DFT results

ordered MgSe<sub>0.5</sub>S<sub>0.5</sub> (R-3m), negative charge carriers (e⁻) / r²SCAN+SOC / Seebeck coefficient (1e+18 cm⁻³ doping, 900 K) -593 μV K⁻¹ / Seebeck coefficient (1e+19 cm⁻³ doping, 900 K) -396 μV K⁻¹ / Seebeck coefficient (1e+20 cm⁻³ doping, 900 K) -206 μV K⁻¹ / Seebeck coefficient (1e+21 cm⁻³ doping, 900 K) -68 μV K⁻¹
Al<sub>5</sub>P<sub>3</sub>Se<sub>3</sub> (Pmm2), valence-band holes / r²SCAN+SOC / Seebeck coefficient (1e+18 cm⁻³ doping, 900 K) 655 μV K⁻¹ / Seebeck coefficient (1e+19 cm⁻³ doping, 900 K) 466 μV K⁻¹ / Seebeck coefficient (1e+20 cm⁻³ doping, 900 K) 268 μV K⁻¹ / Seebeck coefficient (1e+21 cm⁻³ doping, 900 K) 76 μV K⁻¹
monoclinic TbCl₂F (C2/c, #15), electrons as charge carriers / HSE06 / Seebeck coefficient (1e+18 cm⁻³ doping, 900 K) -797 μV K⁻¹ / Seebeck coefficient (1e+19 cm⁻³ doping, 900 K) -599 μV K⁻¹ / Seebeck coefficient (1e+20 cm⁻³ doping, 900 K) -401 μV K⁻¹ / Seebeck coefficient (1e+21 cm⁻³ doping, 900 K) -211 μV K⁻¹
half-Heusler ScNiSb, valence-band holes / HSE06+SOC / Seebeck coefficient (1e+18 cm⁻³ doping, 900 K) 29 μV K⁻¹ / Seebeck coefficient (1e+19 cm⁻³ doping, 900 K) 103 μV K⁻¹ / Seebeck coefficient (1e+20 cm⁻³ doping, 900 K) 212 μV K⁻¹ / Seebeck coefficient (1e+21 cm⁻³ doping, 900 K) 84 μV K⁻¹
SrSnF<sub>4</sub> (P4/nmm), negative charge carriers (e⁻) / HSE06+SOC / Seebeck coefficient (1e+18 cm⁻³ doping, 900 K) -669 μV K⁻¹ / Seebeck coefficient (1e+19 cm⁻³ doping, 900 K) -470 μV K⁻¹ / Seebeck coefficient (1e+20 cm⁻³ doping, 900 K) -272 μV K⁻¹ / Seebeck coefficient (1e+21 cm⁻³ doping, 900 K) -85 μV K⁻¹
Ba2GaSnP (P21/m), electrons / r²SCAN+SOC (remark: The undoped crystal's own electrons and holes change the coefficient by 10 μV/K or more up to 10¹⁹ per cm³ at 300 K, up to 10²⁰ at 600 K and up to 10²⁰ at 900 K, and the second set's often at heavier doping and lower temperature too. Those values, of which some even have their sign reversed, hang on the gap, and on giving electrons and holes the same relaxation time. r2SCAN usually makes a gap too narrow. HSE06 gives these bands a gap of 0.25 eV) / Seebeck coefficient (1e+18 cm⁻³ doping, 900 K) 25 μV K⁻¹ / Seebeck coefficient (1e+19 cm⁻³ doping, 900 K) 17 μV K⁻¹ / Seebeck coefficient (1e+20 cm⁻³ doping, 900 K) -61 μV K⁻¹ / Seebeck coefficient (1e+21 cm⁻³ doping, 900 K) -95 μV K⁻¹
CsPO3 (Pnma), electrons / r²SCAN+SOC / Seebeck coefficient (1e+18 cm⁻³ doping, 900 K) -543 μV K⁻¹ / Seebeck coefficient (1e+19 cm⁻³ doping, 900 K) -346 μV K⁻¹ / Seebeck coefficient (1e+20 cm⁻³ doping, 900 K) -163 μV K⁻¹
La<sub>2</sub>CuSbS<sub>5</sub> (Ima2), negative charge carriers (e⁻) / r²SCAN+SOC / Seebeck coefficient (1e+18 cm⁻³ doping, 900 K) -712 μV K⁻¹ / Seebeck coefficient (1e+19 cm⁻³ doping, 900 K) -513 μV K⁻¹ / Seebeck coefficient (1e+20 cm⁻³ doping, 900 K) -316 μV K⁻¹ / Seebeck coefficient (1e+21 cm⁻³ doping, 900 K) -122 μV K⁻¹